DFT results

Within r2SCAN+rVV10, (2,4-dimethylpentadienyl)(ethylcyclopentadienyl)ruthenium adsorbed on distorted bare cubic TaN(100) surface (surface cell area 1.54 nm²) (remark: crowded by its periodic images; its electronic state is in doubt; the adsorbed molecule has a nearly broken bond; the ideal slab's distortion is peculiar to this cell) is found to have a closest approach of the molecule's C to any surface Ta atom of 2.22 angstrom, a closest approach of the molecule's Ru to any surface N atom of 2.18 angstrom, a maximum fractional increase in the molecule's Ru-C bond length upon adsorption of 146 % and a net Bader charge on the adsorbed molecule of -1.71 e. (1,3-cyclohexadiene)(p-cymene)ruthenium adsorbed on amorphous Ta2O5 with 4.7 OH per nm² (1.27 nm² cell) was studied in r2SCAN+rVV10 (remark: one patch of a glass that a learned potential made; the slab has a lower form), where its closest approach of the molecule's C to any surface Ta atom equals 3.26 angstrom and its net Bader charge on the adsorbed molecule equals 0.07 e.